First-principles data

1. In4 K1 Li3 Te8 (P-4): HSE06 hybrid DFT calculated band gap 2.13 eV
2. pentavanadium octasulfide(1 1 -1) slab (C2/m): r2SCAN meta-GGA valence band maximum below the vacuum level 5.52 eV
3. Dy3 N4 Y1 (P6<sub>3</sub>/mmc): r2SCAN meta-GGA bulk elastic modulus 141 GPa
4. Ca1 Mg1 Te2(1 0 2) slab (I-42d): r2SCAN+rVV10 specific surface energy 0.30 J/m²